Simulation summary

- Na3Nd3CoP4 (P63mc): PBE formation enthalpy -0.82 eV/atom
- CuAu2In3 (P3m1): PBEsol formation enthalpy 0.02 eV/atom
- orthorhombic Mo2 Re1 S8 V1 (Pmm2, No. 25): r2SCAN+D3(BJ) formation enthalpy -0.91 eV/atom
- VMnFe4 (P-6m2): SevenNet-l3i5 (machine-learned potential) formation enthalpy -0.05 eV/atom
- InSc3AlN5 (Cm): r2SCAN formation enthalpy -1.52 eV/atom
- orthorhombic Ga3 N2 P1 (Amm2, No. 38): PBE+D3(BJ) formation enthalpy 0.04 eV/atom
- monoclinic O3 Ru1 Sr1 (C2/m, No. 12): MACE-MPA-0 (machine-learned potential) formation enthalpy -1.89 eV/atom
- cubic Pb1 Sn1 (Pm-3m, No. 221): PBEsol formation enthalpy 0.04 eV/atom
- TaMoSe3Te (P3m1): PBE+D3(BJ) formation enthalpy -0.58 eV/atom
- rhombohedral F1 Hg2 P1 (R3m, No. 160): SevenNet-l3i5 (machine-learned potential) formation enthalpy -0.43 eV/atom
- orthorhombic C1 Ge1 (Imm2, No. 44): rev-vdW-DF2 formation enthalpy 0.82 eV/atom
- trigonal Nb4 S1 Se7 (P3m1, No. 156): PBE+D3(BJ) formation enthalpy -0.90 eV/atom
- monoclinic Bi1 Mn1 Te3 (C2/m, No. 12): PBE (remark: doubtful: it includes the strain energy of another functional's geometry) formation enthalpy -0.11 eV/atom
- Co3PtNiSi5 (P4mm): PET-OMat-S (machine-learned potential) formation enthalpy -0.33 eV/atom
- tetragonal Bi1 Na2 Sb1 Y1 (P4/nmm, No. 129): PET-OMat-S (machine-learned potential) formation enthalpy -0.24 eV/atom
- orthorhombic Ge1 Hf1 Si1 Ti1 (Pmm2, No. 25): PBEsol (remark: doubtful: it includes the strain energy of another functional's geometry) formation enthalpy -0.52 eV/atom
- orthorhombic Cr2 Mo1 N3 (Immm, No. 71): PBEsol (remark: doubtful: it includes the strain energy of another functional's geometry) formation enthalpy -0.69 eV/atom
- trigonal La2 Lu1 O6 Sc1 (P3m1, No. 156): revPBE (remark: doubtful: it includes the strain energy of another functional's geometry) formation enthalpy -3.29 eV/atom
- orthorhombic C2 N2 Ta1 W3 (Pmm2, No. 25): MACE-MPA-0 (machine-learned potential) formation enthalpy -0.30 eV/atom
- tetragonal N8 Si5 Zr1 (I-4, No. 82): PBEsol formation enthalpy -1.11 eV/atom
- orthorhombic P2 S6 Zr1 (Fdd2, No. 43): revPBE formation enthalpy -0.75 eV/atom
- monoclinic Mn7 O12 Sb1 (Cm, No. 8): PBE+U formation enthalpy -1.92 eV/atom
- hexagonal Mo1 N4 Nb3 (P-6m2, No. 187): PBE formation enthalpy -0.95 eV/atom
- rhombohedral C5 Ti4 W1 (R-3m, No. 166): MACE-MPA-0 (machine-learned potential) formation enthalpy -0.72 eV/atom
- hexagonal Re1 S1 Se1 (P-6m2, No. 187): rVV10 formation enthalpy -0.18 eV/atom
- LiCuCrF6 (P42nm): PBE+U formation enthalpy -2.67 eV/atom
- GeSb2Se4 (I-4m2): PBE formation enthalpy -0.16 eV/atom
- TaRuCo2 (P4/mmm): PBE formation enthalpy -0.20 eV/atom
- Ta2Si2CGe3 (Cmm2): r2SCAN+rVV10 (remark: doubtful: it includes the strain energy of another functional's geometry) formation enthalpy 0.28 eV/atom
- monoclinic Co1 Hg2 Nb2 O8 (C2/c, No. 15): PBE+U formation enthalpy -1.96 eV/atom
- rhombohedral Al2 La1 O6 Y1 (R32, No. 155): PBEsol (remark: doubtful: it includes the strain energy of another functional's geometry) formation enthalpy -3.39 eV/atom
- tetragonal Co1 Mn1 O2 (I41/amd, No. 141): PBE formation enthalpy -0.86 eV/atom